Crystal, Space group, Method, Remark, one-third of the trace of the high-frequency dielectric tensor, Directionally averaged long-wavelength refractive index
Mg3Hf2TiIr3Al3, Imm2, DFT (r2SCAN), -, 17.28, 4.157
AuBS2, I-42d, DFT (PBEsol), -, 10.69, 3.270
Cs3NaSe, Pm-3m, SOGGA, doubtful, 8.387, 2.896
LuHfNO2, I212121, DFT (PBEsol), -, 5.912, 2.432
VIrGe, F-43m, DFT (PBEsol), doubtful, 30.66, 5.538
Cs2HgBr3Cl, Cm, DFT (PBEsol), doubtful: it relaxed to a cell whose proportions differ from the given one's by over 8%, 3.574, 1.890
Mg2GaAsN4, Pmn21, DFT (PBEsol), -, 5.117, 2.262
Sb2ZrO5, Cmc21, r2SCAN+D3(BJ), -, 4.788, 2.188